According to r2SCAN+U, HfCoNa2F8 (space group Cmmm) has a formation energy from the elements of -3.28 eV/atom. According to DFT-r2SCAN, PtPd8Nb2 (space group C2/m) has a ρλ product along the least favorable axis of 21.5 ×10⁻¹⁶ Ω m². According to DFT-r2SCAN, Pt3PdZr4 (space group Pm) has a shear modulus of 46.4 GPa, a Young's modulus of 128 GPa, a Poisson ratio (ν) of 0.37, a volumetric mass density of 11.5 g/cm^3, a bulk modulus B of 167 GPa and a universal anisotropy index A^U of 0.87. According to DFT-r2SCAN, MnRaH9 (space group P63/mmc) has a mean Bader atomic volume of radium of 29.9 Å³, a mean Bader atomic volume of manganese of 8.7 Å³ and a mean Bader atomic volume of hydrogen of 7.9 Å³. According to DFT-r2SCAN, La3Ni2Ag2Si4 (space group Immm) has a number of electrons in occupied 5d states per La atom of 2.2, an occupied La 5d band center relative to the Fermi level of -2.41 eV, a number of electrons in occupied 4f states per La atom of 0.2, an occupied La 4f band center relative to the Fermi level of -1.92 eV, a number of electrons in occupied 3d states per Ni atom of 8.9 and an occupied Ni 3d band center relative to the Fermi level of -2.08 eV. According to DFT-r2SCAN, Pt2PdMg3 (space group P4/mmm) (remark: metallic, and in good metals electrons carry most of the heat) has a B/G of 2.08, a longitudinal speed of sound of 4.51 km s⁻¹, a transverse elastic wave velocity vt of 2.44 km s⁻¹, a Debye velocity of 2.72 km s⁻¹, a θD of 325 K and a minimum phonon thermal conductivity of 0.84 W m-1 K-1. At the DFT-r2SCAN level, Fe6YbGe6 (space group P6/mmm) shows a bulk elastic modulus of 127 GPa. According to DFT-r2SCAN, Bi4Au2Pd9 (space group P-3m1) has a Drude plasma energy ħΩ_p of 4.73 eV, an RMS Fermi velocity of 7.20 ×10⁵ m/s, a ρλ of 16.3 ×10⁻¹⁶ Ω m², a plasma frequency along the direction where it is lowest of 3.40 eV, a maximum plasma frequency of 5.27 eV and a resistivity scaling figure of merit ρλ for the best axis of 13.1 ×10⁻¹⁶ Ω m².